{"compound": "Se vacancy with added F near the interface of amorphous HfO2 on monolayer WSe2", "system": "1.6 Å from interface 1, on the WSe2 monolayer side", "method": "HSE06+D3(BJ)", "remark": "one site in one model; shallow levels aren't counted; includes a wider rearrangement of the stack; its depth differs with its charge", "energetically favored charge state with EF at the top of the valence band of monolayer WSe2 [e]": 1, "charge state with the lowest formation energy for EF at the CBM of ML WSe2 [e]": -2}